Calculations on cubic ZrO$_{2}$(110) on top of MgSc$_{2}$S$_{4}$(110) with r2SCAN+rVV10 yield a work of separation of 1.74 J/m², a shortest distance across of 1.97 Å and an interface dipole of -1.04 eV. With r2SCAN+rVV10, we obtain for BeTe(110) on top of Si(110) a work of separation of 1.98 J/m², a shortest distance across of 2.20 Å and an interface dipole of -0.622 eV. With r2SCAN+rVV10, we obtain for Pt(100) on top of Co$_{2}$FeAl(110), fit 3 a work of separation of 5.29 J/m², a shortest distance across of 2.46 Å and a contact potential of 0.991 eV. With r2SCAN+rVV10, we obtain for NbSb$_{2}$(001) on top of AlN(10$\bar{1}$0), fit 2 (remark: this method failed a lab check: work of separation) a work of separation of 2.68 J/m². With r2SCAN+rVV10, we obtain for PbClF(001) on top of ThOSe(001) a work of separation of 0.721 J/m², a shortest distance across of 3.15 Å and an interface dipole of -0.299 eV. Calculations on SnS$_{2}$(0001) on top of SbI$_{3}$(0001) with r2SCAN+rVV10 yield a work of separation of 0.201 J/m², a shortest distance across of 3.66 Å and an interface dipole of 0.0246 eV. With r2SCAN+rVV10, we obtain for F-43m CdTe(100) on Fm-3m PbS(100) a work of separation of 0.431 J/m², a shortest distance across of 2.64 Å and an interface dipole of 0.865 eV. Calculations on CdTe(111)A on top of hexagonal MoTe$_{2}$(0001), fit 2 with r2SCAN+rVV10 yield a work of separation of 0.293 J/m², a shortest distance across of 3.42 Å and an interface dipole of 0.313 eV. Calculations on hexagonal GaN(10$\bar{1}$0) on top of Al$_{4}$CO$_{4}$(110) with r2SCAN+rVV10 yield a work of separation of 1.49 J/m², a shortest distance across of 1.97 Å and an interface dipole of -0.690 eV. With r2SCAN+rVV10, we obtain for ZnSiAs$_{2}$(110) on top of GaAs(110) a work of separation of 1.71 J/m², a shortest distance across of 2.39 Å and an interface dipole of 0.104 eV. Calculations on TiRu(100) on top of CaO(100) with r2SCAN+rVV10 (remark: this method failed a lab check: work of separation) yield a work of separation of 1.29 J/m². Calculations on Ta$_{2}$Ni(110) on top of Ge$_{2}$ON$_{2}$(110) with r2SCAN+rVV10 (remark: this method failed a lab check: work of separation) yield a work of separation of 3.68 J/m².